cubic Au (No. 225), vacancy-mediated migration of W, on Au's site, paired with a vacancy of Au
functional: PBEsol on r²SCAN geometries
remark: the same calculation in r2SCAN missed its lab check on differences between solutes
activation energy of diffusion with equilibrium vacancies: 2.49 eV
activation energy of diffusion at a fixed vacancy concentration: 1.83 eV

CHCC(O)CHCHCC* dissociation into CCCHCHCO* and CHC* on Rh(100)
functional: RPBE//rev-vdW-DF2
remark: not checked against measurements
reaction energy (each species adsorbed separately): -0.41 eV

A-La2O3, Al_La-N_O pair, charge -1, at a 4-fold site of O, C1 but nearly Cs symmetry, local vibrational mode: the 4th highest of 4, mainly a stretch of O-Al
functional: DFT-r2SCAN
remark: its lab check passed, but had no case like this; may lie within the host's longitudinal optical band
isotope shift of the harmonic wavenumber (¹⁵N in place of ¹⁴N at the defect's N): -0.6 cm-1
isotope shift of the harmonic wavenumber (¹⁸O in place of ¹⁶O at an O 1.84 Å from the defect's Al): -9.7 cm-1

α-SnO, K_Sn-H_i pair, charge 0, C1 but nearly Cs symmetry
functional: PBEsol at r²SCAN's lattice
remark: the structure may be metastable in r2SCAN
bond length H-O (at the defect): 0.998 Å

hydroxylated α-cristobalite SiO2(101) (single silanols, 4.9 OH/nm²), reaction La-O-H* + ZrCl4 → La-O-ZrCl3* + HCl (next cycle's ligand exchange; following O-H* + LaCp3 → O-La(C5H5)2* + CpH and then O-La(C5H5)2* + H2O → O-La(C5H5)(OH)* + CpH and then O-La(C5H5)(OH)* + H2O → O-La(OH)2* + CpH; the grafted La is bonded to two O and two OH of the surface), 1.63 nm² cell
functional: transition-state theory on HSE06-D3(BJ)//r²SCAN+rVV10
remark: r2SCAN+rVV10 missed its lab check on barriers; a lower path may exist; the products lie above the transition state; the starting surface has a lower form
log10 of the rate constant of crossing the barrier in s⁻¹ (from the adsorbed state, 100 °C): -1.0
log10 of the rate constant of crossing the barrier in s⁻¹ (from the adsorbed state, 200 °C): 2.1
log10 of the rate constant of crossing the barrier in s⁻¹ (from the adsorbed state, 300 °C): 4.2
log10 of the rate constant of crossing the barrier in s⁻¹ (from the adsorbed state, 400 °C): 5.6

diamond cubic Si, Sb_Si-Si_i pair, net spin 0 μB at charge +1 and 1 μB at charge 0, in a metastable form at charge +1
functional: HSE06 + one-dimensional multiphonon theory
remark: it has rearranged away from the named sites; other routes probably dominate; such values missed their lab check badly, and real capture can be far faster
direct multiphonon capture cross-section at 300 K (hole capture at charge 0): 2.5e-19 cm²
direct multiphonon capture cross-section at 150 K (hole capture at charge 0): 2.9e-20 cm²
direct multiphonon capture cross-section at 450 K (hole capture at charge 0): 8.2e-19 cm²
direct multiphonon capture coefficient at 300 K (hole capture at charge 0): 3.9e-12 cm³/s
activation energy of the capture cross-section near 300 K (hole capture at charge 0): 0.08 eV

baddeleyite-type HfO2, F_O-Lu_Hf pair, on the O site with 3 Hf neighbours at a mean 2.08 Å, net spin 0 μB at charge 0 and 1 μB at charge -1
functional: DFT-r2SCAN
remark: depends on the cell's size; one charge would lose its carrier to a band; the host also self-traps holes; such energies were too low in their lab check
vertical emission energy if radiative (hole capture at charge -1): 3.97 eV

monoclinic ZrO2, Si_Zr-Ti_Zr pair, charge +1, spin 1/2, about C1 symmetry, nucleus: Zr with 7 O at 2.04 to 2.27 Å, 2.24 Å from the atom with the most spin
functional: PBEsol on HSE06 geometries
remark: a lower, rearranged state exists
quadrupole coupling eQVzz/h of ⁹¹Zr: 18.8 MHz
net spin on the atom (in its Voronoi cell): -0.003 electrons

NiSi(010) surface step SiHC(CH3)(NCH3)2(ad) → SiC(CH3)(NCH3)2(ad) + H(ad) (Ni/Si-terminated, cell edges b < a < c)
functional: harmonic transition-state theory on rev-vdW-DF2
remark: this method missed its lab check on barriers; the surface itself rearranges
log10 of the forward rate constant in s⁻¹ (200 °C): 8.2
log10 of the forward rate constant in s⁻¹ (300 °C): 9.0
log10 of the forward rate constant in s⁻¹ (400 °C): 9.6

the reaction SiH2F2* → SiH2F* + F* on Si-terminated ZrSi2(021) (axes c < a < b)
functional: harmonic transition-state theory on r²SCAN+rVV10//rev-vdW-DF2
remark: the same calculation in rev-vdW-DF2 missed its lab check on barriers; DFT didn't follow the whole path
log10 of the forward rate constant in s⁻¹ (200 °C): 8.6
log10 of the forward rate constant in s⁻¹ (300 °C): 9.1
log10 of the forward rate constant in s⁻¹ (400 °C): 9.5
log10 of the backward rate constant in s⁻¹ (300 °C, per site at unit coverages): 1.1
log10 of the reaction probability per collision from the gas (300 °C): -3.8

a-In–Ga–Zn–O with cation ratio In:Ga:Zn = 1:1:4, O atom (bonded to 1 In, 1 Ga and 2 Zn; 3.71 Å from the defect) at an O vacancy with one H 3.0 Å away (charge -1; as H on metal; the missing O was bonded to 1 In and 2 Zn; the metals nearest to the vacant site are In at 1.5 Å, Zn at 1.7 Å, Zn at 2.6 Å, Ga at 3.1 Å and Zn at 3.1 Å)
functional: DFT-r2SCAN
remark: not checked against measurements; a learned potential made the glass; metals trap two of the electrons, and in HSE06 such forms are almost never as stable as charge +1; without the cell's charged background, about 0.2 eV higher per unit of positive charge; with the core hole its sign may differ
initial-state O 1s binding-energy shift (relative to its element's mean in the defect-free film): -0.17 eV
initial-state O 1s binding-energy shift (relative to the same atom without the defect): 0.01 eV

bare AlN(10-10), surface Al atom (bonded to 4 N, and to W of the adsorbate; 1.1 Å below the adsorbate-free surface's top heavy atom) beside reacted W(NtBu)2(NMe2)2 (split into C10H24N3W (on Al and N) and C2H6N (on Al)), coverage 0.59 per nm²
functional: r²SCAN on r²SCAN+rVV10 geometries
remark: other products may be lower
Bader charge of Al (ground state): 2.38 e
Bader charge of Al (with the core hole, counting its charge): 2.65 e

monoclinic Al7BN8 (No. 8), Co_Al, an ordered alloy, on the 4b site with 4 N neighbours at a mean 1.90 Å
functional: r²SCAN with HSE06 band edges
remark: a further charge may be stable; this method missed its lab check
highest stable charge: 3 e
lowest stable charge: -2 e

Si2N2O (Cmc21), Bi on Si's site, charge -2, spin 1/2, about C1 symmetry, nucleus: Bi with 1 O at 2.08 Å and 1 N at 2.24 Å, part of the defect and with the most spin
functional: r²SCAN on HSE06 geometries
remark: this charge is never the stable one; the isotropic part lacks core polarization
isotropic ²⁰⁹Bi hyperfine coupling a: -1838 MHz
axial ²⁰⁹Bi hyperfine coupling b (A∥ = a + 2b): 794 MHz

rutile TiO2 with 3 P for Ti and 1 Li for Ti in 16 formula units, lowest arrangement found, stress-free, space group P1
functional: r²SCAN+rVV10
remark: not checked against measurements; the rutile cell can't hold a distortion that may lower it
mean bond length of Ti: 1.926 Å
shortest bond of Ti: 1.769 Å
effective coordination number of Ti: 5.3
largest displacement of Ti from its ideal site: 0.29 Å
mean bond length of Li: 2.073 Å
shortest bond of Li: 1.978 Å

orthorhombic TiSi2 (No. 70), freestanding 3.1-nm-thick (111)-oriented thin film, with a the shortest axis and c the longest, 50 atomic layers, both faces Si-terminated and cut 0.28 Å above the next Si layer
functional: PBEsol on rescaled r²SCAN geometries
remark: partly reconstructed from the ideal cut
density of states at the Fermi level: 0.429 states/(eV atom)

hexafluoroacetylacetone (enol) adsorbed on amorphous Al2O3 with 7.2 F per nm², coverage 0.90 per nm², intact
functional: r²SCAN+rVV10
remark: one small patch, and a learned potential made the glass; the surface is metastable, as it has a lower form
shortest bond from adsorbate O to surface Al: 1.86 Å
shortest hydrogen bond (O-H···O, from the adsorbate's H to the acceptor): 1.66 Å
largest change in C-C bond length on adsorption: -0.041 Å
largest change in C-O bond length on adsorption: 0.030 Å
largest change in C-F bond length on adsorption: 0.015 Å

cubic ZrN (No. 225), Os_N
functional: RPBE on r²SCAN geometries
remark: not checked against measurements
solution energy (against bulk Os and N2): 7.23 eV

clean (0001) surface of cobalt, C atom (bonded to 3 H and S) of intact adsorbed MeSO3H, coverage 1.19 per nm²
functional: PBEsol ΔSCF on r²SCAN+rVV10 geometries
remark: its lab check passed, but had no case like this; at best metastable, as a reacted form is lower
core-level C 1s binding energy (from the Fermi level, calibrated to one measured line): 285.48 eV

In2O3(111) (bixbyite, hydroxylated, 3.4 bridging OH/nm²), band of the Hf-O stretch of OH bonded to Hf and In (mixed with the In-O stretch of OH bonded to Hf and In; one mode per cell) at the reacting site after the step O-H* + HfCl4 → O-HfCl3* + HCl, 1.8 nm² cell
functional: rev-vdW-DF2
remark: such values missed their lab check in r2SCAN+rVV10; noisy force constants; the product may have lower forms
harmonic wavenumber: 404 cm-1

reaction ZrCp2Cl* + AlH3Cl* → ZrHCp2Cl* + AlH2Cl* on Al-terminated D023-ZrAl3(110)
functional: harmonic transition-state theory on rev-vdW-DF2
remark: this method missed its lab check on barriers; the path may rise further; the barrier may be far too high, as the path may not begin at the reactant's lowest pose; only an estimate, as no saddle converged; further bonds break past the saddle
log10 of the forward rate constant in s⁻¹ (200 °C, per site at unit coverages): 5.6
log10 of the forward rate constant in s⁻¹ (300 °C, per site at unit coverages): 6.9
log10 of the forward rate constant in s⁻¹ (400 °C, per site at unit coverages): 7.8
log10 of the backward rate constant in s⁻¹ (300 °C, per site at unit coverages): 2.6

hexagonal MoC (No. 187), Rh_C, rich limits set by the pure elements or spontaneous vacancies, ignoring other compounds
functional: optB86b-vdW on r²SCAN geometries
remark: not checked against measurements
solution energy (Mo-rich, Rh from bulk Rh): 5.93 eV
solution energy (C-rich, Rh from bulk Rh): 6.38 eV

Ga2O3 (amorphous), Ga atom (bonded to 5 O; 3.87 Å from the defect) at interstitial H (charge -1; as a hydroxyl; nearest metals Ga at 2.4 Å, Ga at 2.5 Å, Ga at 2.7 Å, Ga at 2.9 Å and Ga at 3.2 Å)
functional: LAK on r²SCAN geometries
remark: such values missed their lab check; a learned potential made the glass; metals trap two of the electrons; includes a lasting rearrangement of the glass
quadrupole coupling C_Q of ⁷¹Ga: 16.3 MHz

tetragonal ZrSiO4 (No. 141), F_O-F_O pair, charge +1, spin 1/2, about C2 symmetry, nucleus: O with 1 Si at 1.63 Å and 2 Zr at 2.13 to 2.26 Å, 4.35 Å from the atom with the most spin, mean of 2 alike
functional: PBEsol on HSE06 geometries
remark: this charge is never the stable one
isotropic ¹⁷O hyperfine coupling a: -1.72 MHz
axial ¹⁷O hyperfine coupling b (A∥ = a + 2b): -0.11 MHz
quadrupole coupling eQVzz/h of ¹⁷O: -2.49 MHz
net spin on the atom (in its Voronoi cell): 0.001 electrons

a-In–Ga–Zn–O with cation ratio In:Ga:Zn = 2:3:1, O atom (bonded to 2 In, 1 Ga and 1 Zn; 2.91 Å from the defect) at interstitial H (charge -1; as H on metal; nearest metals Ga at 1.9 Å, In at 1.9 Å, Ga at 3.0 Å, Ga at 3.2 Å and Ga at 3.3 Å)
functional: DFT-r2SCAN
remark: not checked against measurements; a learned potential made the glass; usually not the lowest form at this charge; without the cell's charged background, about 0.2 eV higher per unit of positive charge; with the core hole its sign may differ
initial-state O 1s binding-energy shift (relative to its element's mean in the defect-free film): -0.51 eV
initial-state O 1s binding-energy shift (relative to the same atom without the defect): -0.05 eV

Sc,V-codoped polar orthorhombic HfO2 (Pca2₁) with 6.25% Sc and 6.25% V on the cation sites, stress-free, one quasi-random Hf28Sc2V2O64 cell, uniform polarization reversal with the polar and spacer layers swapping roles
functional: HSE06 on r²SCAN+rVV10 geometries
remark: another path to the same state is lower
computed band gap (at the transition state): 3.61 eV

short-circuited Mo(110)/ZrO2(001)/Mo(110) capacitor with a polar Pca2_1 film, 8 cation planes thick, bcc Mo strained to fit the film, abrupt single-domain model, polarization counted from cubic fluorite, with 1/2 H added for each outermost cation at its top interface, polarized toward the top interface
functional: TASK on r²SCAN+rVV10 geometries
remark: not checked against measurements
shift of the top interface's electron barrier from the stoichiometric interface's: -0.08 eV

O interstitial in amorphous In-Ga-Zn-O (In:Ga:Zn = 1:3:2), at a site where it rests at charge 0 as a peroxide ion, with O bonded to Ga at 1.92 Å, Zn at 2.12 Å, and O bonded to Ga at 1.89 Å, Zn at 2.00 Å, Fermi level at the conduction band minimum, against ½O2
functional: DFT-r2SCAN
remark: a learned potential made the glass; not checked against measurements, and a related check on crystals missed; one site in one model; includes a lasting rearrangement of the glass
formation energy (charge -2): -1.17 eV

polar orthorhombic (Pca21) HfO2 with Tb on 6.25% of the cation sites and compensating vacancies on 1.56% of the O sites, stress-free, one quasi-random Hf30Tb2O63 cell, lowest unconstrained path found for polarization reversal in 32 formula units
functional: DFT-r2SCAN
remark: not checked against measurements
switching barrier: 55.0 meV per formula unit

hexagonal Os (No. 194), freestanding 0.65-nm-thick (0001)-oriented thin film, 3 atomic layers, with 7.7 Cl atoms/nm² adsorbed in an ordered layer on the top face, 300 K, current along [11-20]
functional: PBEsol on rescaled r²SCAN geometries
remark: not checked against measurements; the adsorbed atoms are so close that they probably repel and overlap
ballistic conductance per width (Fermi level shifted by -0.2 eV): 9.54 G₀/nm
ballistic conductance per width (Fermi level shifted by -0.1 eV): 9.32 G₀/nm
ballistic conductance per width (Fermi level shifted by +0.1 eV): 9.38 G₀/nm
ballistic conductance per width (Fermi level shifted by +0.2 eV): 9.60 G₀/nm

the reaction CoCp(CO)2* → Co(CO)2* + (Cp)* on Si-terminated CoSi2(111) precovered with 2.0 (Cp) per nm², 1.49 nm² cell
functional: RPBE//rev-vdW-DF2
remark: the layer rearranges into a higher form than its reference, and a lower one may exist; the search may have missed a lower arrangement of the layer; DFT didn't follow the whole path; the clean surface's value is doubtful
energy of the transition state less that on the clean surface, both relative to the gas: 0.75 eV

molybdenum interstitial in amorphous Na2Si2O5, charge +2, mean over cells' lowest sites
functional: DFT-r2SCAN
remark: a learned potential made the glass
Bader charge of Mo: 1.40 e
net spin moment: 4 μB